1. bare RuAl(110), Si atom (in C6H15O3Si; bonded to 3 O, and to Ru of the surface) of reacted Si(OEt)4 (split into C6H15O3Si (on Al and Ru) and C2H5O (on Al and Ru)), coverage 1.00 per nm²: r2SCAN ΔSCF on r2SCAN+rVV10 geometries (remark: not checked against measurements; other products may be lower) core-level Si 2p3/2 binding-energy shift (relative to Si bonded to 4 O in gaseous Si(OEt)4, after adding the adsorbate-free surface's work function) -1.42 eV, initial-state part of the Si 2p3/2 shift (relative to Si bonded to 4 O in gaseous Si(OEt)4, after adding the adsorbate-free surface's work function) 1.41 eV, final-state (screening) part of the Si 2p3/2 shift (relative to Si bonded to 4 O in gaseous Si(OEt)4, after adding the adsorbate-free surface's work function) -2.83 eV
2. adsorption layer of CN on the (210) facet of TiSi (silicon termination, cell edges b < c < a), 0.97 nm² cell: rev-vdW-DF2 work function (1.0 per nm²) 4.75 eV, mean Bader charge per adsorbate (1.0 per nm²) -1.59 e, work function (2.1 per nm²) 4.90 eV, mean Bader charge per adsorbate (2.1 per nm²) -1.55 e, work function (3.1 per nm²) 5.34 eV, mean Bader charge per adsorbate (3.1 per nm²) -1.29 e
3. clean W(110), intact adsorbed HfF4, coverage 0.88 per nm²: r2SCAN on r2SCAN+rVV10 geometries work function with the adsorbate 5.07 eV
4. CH3C(C)C(CH)CH2* + O* -> CH3C(C)C(C)CH2* + OH* on Ru (10-15): harmonic transition-state theory on r2SCAN+rVV10//rev-vdW-DF2 (remark: the same calculation in rev-vdW-DF2 missed its lab check on barriers) log10 of the forward rate constant in s⁻¹ (200 °C, per site at unit coverages) -2.8, log10 of the forward rate constant in s⁻¹ (300 °C, per site at unit coverages) 0.0, log10 of the forward rate constant in s⁻¹ (400 °C, per site at unit coverages) 1.9, log10 of the backward rate constant in s⁻¹ (300 °C, per site at unit coverages) -3.5
5. gaseous AlCl2(NC4H8), name: dichloro(pyrrolidino)aluminium: binary-encounter-Bethe (BEB) theory on Hartree-Fock orbitals with an ωB97M-V threshold (remark: not checked against measurements) peak total electron-impact ionization cross section 20.2 Å², electron energy at the peak of the ionization cross section 74 eV
6. CH2-bridged OSG (SiCOH) with CH2 at 25% of the bridging sites (modeled as Si32C16O48H32), reaction Si-O + H2 → Si-H + H-O of one molecule with one Si-O bond, at one 1.62 Å bond picked as typical, with the attacked Si bonded to 3 O and 1 C, and the leaving O to 2 Si at an angle of 138° to the bond: transition-state theory on r2SCAN+rVV10 (remark: not checked against measurements; the glass is a bond-switching model; no tunnelling or back reaction) log10 of the prefactor in s⁻¹ (including the zero-point term, 900 °C) 10.5
7. dissociative ionization of gaseous Al(SH) by electron impact yielding Al⁺ + SH + 2 e⁻: r2SCAN-D4//ωB97X-D3(BJ) (remark: not checked against measurements) thermochemical threshold energy at 0 K 9.97 eV
8. dissociation of adsorbed CH3CH2CH3 into CH3CHCH3* and H* on Si-terminated t-WSi2(112) (tetragonal): harmonic transition-state theory on RPBE//rev-vdW-DF2 log10 of the backward rate constant in s⁻¹ (300 °C, per site at unit coverages) -6.6, log10 of the reaction probability per collision from the gas (300 °C) -18.1
9. CsCl-type TiRe: r2SCAN + Boltzmann transport with electron-phonon scattering (remark: this method missed its lab check on Hall coefficients for a constant mean free path) ordinary weak-field Hall coefficient at 295 K (negative if electron-like) 1.63 ×10⁻¹⁰ m³/C, phonon-limited Hall mobility at 295 K 25 cm²/(V s)
10. gaseous LaMe2, name: dimethyllanthanum: ωB97M-V//ωB97X-D3(BJ) change in the cation's energy on relaxing from the neutral's geometry -0.14 eV, change in the anion's energy on relaxing from the neutral's geometry 0.00 eV
11. elementary step Mo(CO)₃* + * → Mo(CO)₂* + CO* on Mo(110): r2SCAN+rVV10//rev-vdW-DF2 (remark: the same calculation in rev-vdW-DF2 missed its lab check) activation barrier from the adsorbed reactant 0.45 eV
12. amorphous oxide with a metal composition of In:Ga:Zn = 5:1:6, Zn atom (bonded to 4 O; 3.44 Å from the defect) at interstitial H (charge -1; as H on metal; nearest metals In at 1.8 Å, Zn at 2.2 Å, Zn at 2.5 Å, Zn at 3.2 Å and In at 3.3 Å): r²SCAN (remark: such values missed their lab check; a learned potential made the glass; usually not the lowest form at this charge) quadrupole coupling C_Q of ⁶⁷Zn 39.8 MHz, field-gradient asymmetry η 0.46